r2SCAN meta-GGA run on Tl3HgCd2F9 (space group P-3m1) finished: mean Bader charge on thallium atoms = 0.89 e, mean Bader charge on mercury atoms = 1.32 e, mean Bader charge on cadmium atoms = 1.50 e, mean Bader charge on fluorine atoms = -0.78 e